First-principles data

Formula	Case	Method	Remark	Shortest nonbonded distance from adsorbate Ru to surface F [Å]	Largest change in Ru-O bond length on adsorption [Å]
RuO4* on rutile TiO2(110) fluorinated with 5.2 on-top and 5.2 bridging F per nm²	molecular adsorption, coverage 0.87 nm⁻²	r²SCAN+rVV10	the surface is metastable, as it has a lower form	3.00	0.003